Simulation summary

r2SCAN run on Pb4SnSSe4 (No. 160), Cl_S defect, 1 in 4 finished: lattice constant a = 4.352 Å, lattice constant c = 52.82 Å, mean distance from the doped site to its 6 nearest neighbours = 3.128 Å, change in volume per atom = 1.535 %